Calculated properties

According to revPBE, ScTaNb2Mn2 [Imm2] (at 15 GPa) has a density of states within about 0.2 eV of the Fermi energy of 0.704 states/eV per atom.

At the HSE06 hybrid DFT level, Cr5Te8 [P-3m1] (P = 2 GPa) shows a theoretical energy gap of 0.00 eV.

At the DFT (PBEsol) level, AlInN2 [Cm] (biaxially strained by +1.5% in the (001) plane) shows a m_e* of 0.16 m0.

According to PET-MAD-S 1.6 (machine-learned potential), Hg2O [Pn-3m] has a V/N of 22.5 A^3/atom.

According to PBE+D3(BJ), Al2PAs [P-4m2] has a V/N of 21.5 A^3/atom.

At the PBEsol0 level, AsClCuLa [R3m] (with the lattice vectors of LaCuPCl) shows a theoretical E_g (direct) of 3.435 eV.

At the HSE06 hybrid DFT level, AlAs2B [R3m] shows a theoretical energy gap of 1.21 eV.

According to GLLB-SC, a 2D sheet of BiBr4Li (remark: doubtful) has a m_h* (harmonic average over directions) of 1.077 m0.